Simulation summary

r2SCAN gives vanadium pentoxide [Cc] (T/K = 300) a median group speed of heat-carrying modes in the direction of poorest heat conduction of 1.4 km s⁻¹. r2SCAN predicts that BiTiSbO6 [P312] (at 300 K) has a median velocity of the phonons responsible for heat conduction of 2.0 km s⁻¹. r²SCAN+U predicts that Na2Ni(SeO4)2·2H2O [P-1] (T/K = 300) has a median group speed of heat-carrying modes in the direction of poorest heat conduction of 1.7 km s⁻¹ and a median heat-carrier lifetime in the least thermally conductive direction of 4.6 ps. r2SCAN gives Sr2BN2Br [R-3m] (T/K = 300) a median group speed of heat-carrying modes in the direction of poorest heat conduction of 1.5 km s⁻¹ and a median heat-carrier lifetime in the least thermally conductive direction of 15 ps. r2SCAN predicts that Ag3Sn2Si3P6 [I-43m] (at 300 K) has a median velocity of the phonons responsible for heat conduction of 2.1 km s⁻¹. r²SCAN+rVV10 gives YO(NO3) [Pcca] (at 300 K) a median vg of heat-carrying phonons along the κ_max direction of 2.4 km s⁻¹ and a median relaxation time τ of the heat carriers in the direction of maximum thermal conductivity of 2.4 ps. r2SCAN predicts that lutetium niobate [C2/m] (T/K = 300) has a median vg of heat-carrying phonons along the κ_max direction of 2.4 km s⁻¹ and a median relaxation time τ of the heat carriers in the direction of maximum thermal conductivity of 2.2 ps. r2SCAN predicts that sodalite-type Mg4P6N12S (T/K = 600) has a median velocity of the phonons responsible for heat conduction of 4.7 km s⁻¹. r²SCAN+U gives Ag2MnTeO6 [R3] (T/K = 600) a median vg of heat-carrying phonons along the κ_max direction of 1.8 km s⁻¹. r2SCAN predicts that CsCrP2S7 [C2] (T/K = 600) has a median vg of heat-carrying phonons along the κ_max direction of 1.2 km s⁻¹. r2SCAN gives LaC2IO6 [C2/c] (T/K = 300) a median vg of heat-carrying phonons along the κ_max direction of 2.4 km s⁻¹ and a median relaxation time τ of the heat carriers in the direction of maximum thermal conductivity of 6.6 ps.